According to r2SCAN, harmonic, BaCuScS3 in #63 (element: Ba) has a lowest optical phonon at Γ (negative if imaginary) by r2SCAN of 65 cm⁻¹, a highest phonon at Γ without the LO shift by r2SCAN of 316 cm⁻¹, a lowest phonon among the waves that double the cell (negative if imaginary) by r2SCAN of 41 cm⁻¹, a most imaginary phonon (negative, or 0 if there is none) by r2SCAN of 0 cm⁻¹, a top of the phonon spectrum by r2SCAN of 348 cm⁻¹ and a mean phonon frequency by r2SCAN of 186 cm⁻¹. At the r2SCAN meta-GGA level, V2B3 in Cmcm shows a phonon-limited resistivity at 300 K along the best direction in r2SCAN of 10.66 μΩ cm. According to the Boltzmann equation for a metal (on r2SCAN's electron-phonon coupling, with PBEsol's spin-orbit correction), Sn3Te4 in #166 (spin-orbit: if heavy) has a phonon-limited resistivity at 300 K of 98.33 μΩ cm, a phonon-limited resistivity at 300 K along the best direction in r2SCAN, with any correction for spin-orbit coupling of 80.36 μΩ cm, a ratio of the highest to the lowest resistivity by direction in r2SCAN, with any correction for spin-orbit coupling of 2.21, a mean free path of electrons at 300 K in r2SCAN, with any correction for spin-orbit coupling of 3.4 nm, a Drude lifetime of the electrons at 300 K in r2SCAN, with any correction for spin-orbit coupling of 6.2 fs and a resistivity at 300 K of a square wire 8 nm wide in r2SCAN, with any correction for spin-orbit coupling of 106.1 μΩ cm. At the HSE06 hybrid DFT level, CaMnSnO4 in #26 shows a volume of 12 Å³/atom.